[PBEsol on rescaled r2SCAN geometries (VASP)] GaAs (space group F-43m), interstitial He at the intrinsic stacking fault on (111), charge 0, relative to its lowest site in the bulk (remark: not checked against measurements): site energy (1.8 Å from the fault's middle towards the anion face, beside 3 Ga and 3 As) = -0.171 eV
[HSE06 on r2SCAN+rVV10 geometries] polar orthorhombic (Pca21) ZrO2 with Ti on 6.25% of the cation sites, (111) film at +2% biaxial strain, one quasi-random Zr30Ti2O64 cell, uniform polarization reversal with the polar and spacer layers swapping roles (remark: not checked against measurements): switching barrier = 18.6 meV per formula unit
[LAK on r2SCAN geometries] amorphous In2O3, In atom (bonded to 5 O; 3.22 Å from the defect) at an O vacancy holding one H (charge +1; as H on metal; the missing O was bonded to 3 In; nearest metals In at 2.0 Å, In at 2.2 Å, In at 2.5 Å, In at 3.2 Å and In at 3.7 Å) (remark: such values missed their lab check, which had only other elements; a learned potential made the glass): quadrupole coupling C_Q of ¹¹⁵In = 289 MHz
[r2SCAN+rVV10] vacuum-separated HfO2 (001) slab containing 6 cation planes and constructed from the tetragonal structure (space group P42/nmc), 3.6 × 3.6 × 5.2 Å cell setting, -1.5% equibiaxial strain, adsorbate-free (remark: not checked against measurements): spacing between cation layers 1 and 2 (counted from the surface, mean of both faces) = 2.647 Å, spacing between cation layers 2 and 3 (counted from the surface, mean of both faces) = 2.622 Å, spacing between cation layers 3 and 4 (counted from the surface, mean of both faces) = 2.615 Å
[HSE06-D3(BJ)//r2SCAN+rVV10] NH2/NH-terminated amorphous Si3N4 (4.3 NH2/nm², 4.3 NH/nm²), reaction N-H* + TiCl4 → N-TiCl3* + HCl at a full inhibitor layer of acetic acid (bound by AcOH + NH2* → C2H3O2* + NH3; 4.3 per nm²), less one molecule per cell,, 1.16 nm² periodic slab model (remark: not checked against measurements; its edge-sharing tetrahedra may be unusually reactive; one patch of a glass that a learned potential made; the slab has a lower form): transition-state energy (relative to the separated reactants) = -0.20 eV, activation barrier (from the adsorbed state) = 1.33 eV, reaction energy (from the separated reactants to the adsorbed products) = -0.52 eV, reaction energy (from the separated reactants to the separated products) = -0.53 eV
[ωB97M-V/SMD//B3LYP-D4 with no outer waters] [AuCl4]- in aqueous media, square planar, S = 0: Wiberg bond order from Au to Cl = 0.45
[rev-vdW-DF2] surface reaction CH2CH(ads) + O(ads) → CH2C(ads) + OH(ads) on Ru(0001) (remark: not checked against measurements): reaction energy (each species adsorbed separately) = 0.21 eV
[BEEF-vdW on rescaled rev-vdW-DF2 geometries] Al in place of one Sc atom 2.6 Å below the Al/Sc-terminated Al3Sc(111) surface (remark: the same calculation in rev-vdW-DF2 missed its lab check on pure metals): substitution energy (Al taken from solid Al, Sc returned to solid Sc) = 2.15 eV, segregation energy (from the like site 4.9 Å deep, negative if this site is favored) = -0.44 eV
[PBEsol (partly with r2SCAN force constants) + T-matrix and Boltzmann transport] indium gallium zinc oxide (space group R3m), substitutional H impurity at the O site (H_O), ordered configuration, Ga1Zn3-coordinated O site, defect charge +1, 1×10²⁰ defects per cm³, scattering by free carriers not included (remark: the same calculation in r2SCAN missed its lab check on dopants that give free carriers; the real, disordered material conducts heat much less well): mean phonon-defect scattering rate from the mass change alone (0.5 THz) = 0.00029 ns⁻¹, mean phonon-defect scattering rate from the mass change alone (1 THz) = 0.0045 ns⁻¹, mean phonon-defect scattering rate from the mass change alone (1.5 THz) = 0.022 ns⁻¹, mean phonon-defect scattering rate from the mass change alone (2 THz) = 0.074 ns⁻¹, mean phonon-defect scattering rate from the mass change alone (3 THz) = 0.72 ns⁻¹, mean phonon-defect scattering rate from the mass change alone (4 THz) = 0.93 ns⁻¹
[HSE06 (relaxed in HSE06)] fluorine incorporated in place of oxygen in an amorphous oxide of In, Ga and Zn in the atomic ratio 2:1:3, O site, d(O–Zn) = 1.98, 2.08 Å and d(O–In) = 2.17, 2.22 Å in the pristine structure (remark: a learned potential made the glass; not checked against measurements; one site in one model): transition level below conduction band (+1/-1) = -1.13 eV
[transition-state theory on r2SCAN+rVV10] H-terminated Si(001)-(2×1), reaction Si2H6(g) + H* → Si2H5* + H2(g) (exchange with a surface group; the molecule's Si atom gives one of its own H atoms to the leaving group, and takes the surface's) at a surface Ge atom next to Ge, 2.36 nm² simulation cell (remark: not checked against measurements): log10 of the rate constant of crossing the barrier in s⁻¹ (from the adsorbed state, 800 °C) = 4.0
[B3LYP-D4/C-PCM with no outer waters] [VO2F2]- in aqueous media, T-4 geometry, singlet spin state: bond length from V to F = 1.796 Å, bond length from V to oxo = 1.615 Å
[HSE06 on r2SCAN+rVV10 geometries] polar orthorhombic (Pca21) HfO2 with Ti on 6.25% of the cation sites, (111) film at -2% biaxial strain, one quasi-random Hf30Ti2O64 cell (remark: not checked against measurements): computed band gap (counting any defect levels) = 4.7 eV
[ωB97M-V//ωB97X-D3(BJ)] gaseous TiCp2Cl2, name: dichlorobis(cyclopentadienyl)titanium: C 2p share of the orbital emptied by vertical ionization = 61 %, Cl 3p share of the orbital emptied by vertical ionization = 28 %, Ti 3d share of the orbital emptied by vertical ionization = 9 %, root-mean-square radius of the orbital emptied by vertical ionization = 2.5 Å
[DD-PBE0 on HSE06 geometries] α-gallium nitride, interstitial Fe (Fe_i), charge +2, spin 2, about Cs symmetry, nucleus: Ga with 4 N at 1.93 to 1.98 Å, 4.06 Å from the atom with the most spin, mean of 2 alike (remark: the isotropic part lacks core polarization): isotropic ⁶⁹Ga hyperfine coupling a = 22.1 MHz, axial ⁶⁹Ga hyperfine coupling b (A∥ = a + 2b) = 1.72 MHz
[transition-state theory with Eckart tunneling on PBE0-D3(BJ)//ωB97X-D3(BJ) (ωB97X-V for some structures)] gas-phase reaction MoO2Br2 + Si(CH3)(OSiH3)3 → MoO(OSi(OSiH3)3)(CH3)Br2, second reactant: a molecular model of a methyl; surface modeled: a low-k organosilicate (remark: not checked against measurements; another of the model's groups binds in the highest saddle, which may lie too low): log10 of the rate constant in cm³ molecule⁻¹ s⁻¹ (100 °C, high-pressure limit) = -35.3, log10 of the rate constant in cm³ molecule⁻¹ s⁻¹ (200 °C, high-pressure limit) = -31.5, log10 of the rate constant in cm³ molecule⁻¹ s⁻¹ (300 °C, high-pressure limit) = -28.9, log10 of the rate constant in cm³ molecule⁻¹ s⁻¹ (400 °C, high-pressure limit) = -27.1